GaSi2Y2 [P4/mbm, No. 127], neutral H interstitial (H_i), 30-atom cell, chemical potentials of the pure elements
functional: mBEEF
remark: doubtful: it includes the strain energy of another functional's geometry
defect formation enthalpy ΔH_f: 0.36 eV

aluminium oxide (Al2O3) [Cm, No. 8], neutral vacancy on the O sublattice (V_O) (2-fold site), 30-site supercell
functional: DD-RSH-CAM
computed max. energy gap near E_F: 6.862 eV
computed occupied-unoccupied gap: 6.862 eV
measured: undoped Al2O3 (α, corundum, R-3c): band gap = 8.75 eV

LuO3Y(11-20) surface [R3c, No. 161], 5.7 Å slab
functional: r²SCAN
CBM depth below vacuum: 1.75 eV

TaPd3 [Pmmn], (001) surface, 14.5 Å film
functional: optB88-vdW
work function Φ: 4.85 eV

Ca2Ga4Pt3Rh [P-4m2, No. 115], neutral C interstitial (C_i), 30-site supercell
functional: r²SCAN
maximum host-atom displacement: 0.364 Å

tin monoarsenide (SnAs), (10-10)-oriented film, t ≈ 10 Å, outermost As atoms replaced with P
functional: HSE06
computed bandgap energy: 0.00 eV

Br5CsMgRb2 [Immm, No. 71]
functional: HISS
computed bandgap energy: 5.48 eV

HfRb4Te4 [I-42m, No. 121], substitutional P on the Te site (P_Te), sublattice concentration 1/16
functional: r2SCAN+rVV10
net magnetic moment of the simulation cell (spin only): 1 Bohr magnetons
largest on-site spin moment: 0.428 Bohr magnetons

CoGaZr2 [P21/m, No. 11]
functional: LDA
remark: doubtful: it includes the strain energy of another functional's geometry
formation energy: -0.50 eV atom⁻¹

Pb6S2Se3Te [P-1, No. 2], neutral vacancy on the Se sublattice (V_Se) (site 2 of 2), 36-atom cell, chemical potentials of the pure elements
functional: PBEsol
defect formation enthalpy ΔH_f: 2.16 eV

AuFe4Ti [F-43m, No. 216], substitutional W on the Ti site (W_Ti), sublattice concentration 1/4
functional: PBEsol+DMFT
maximum long-time d-shell magnetic moment in the paramagnetic phase: 1.587 Bohr magnetons
largest equal-time local magnetic moment of any d shell: 2.275 Bohr magnetons

Ge3Zr [Cmcm, No. 63]
functional: PBEsol
formation energy: -0.48 eV atom⁻¹

ordered Hf0.2Zr0.6Ti0.2N [I4mm, No. 107], substitutional S on the N site (S_N) (next to 4 Hf and 2 Zr), sublattice concentration 1/25
functional: PBEsol
remark: doubtful: two programs disagree under PBEsol
substitution energy: 2.75 eV

CaTl3 [Pm-3m], (111) surface, 11.0 Å film
functional: r²SCAN
E_surf: 0.45 J/m^2

La2O6ScY [R3, No. 146], substitutional Ba on the La site (Ba_La) (site 2 of 2), sublattice concentration 1/6
functional: PBEsol
net magnetic moment of the simulation cell (spin only): 0.975 Bohr magnetons
largest on-site spin moment: 0.144 Bohr magnetons

Al2GaP2As [Imm2], (010) surface, 3.9 Å film
functional: r²SCAN
CBM depth below vacuum: 3.57 eV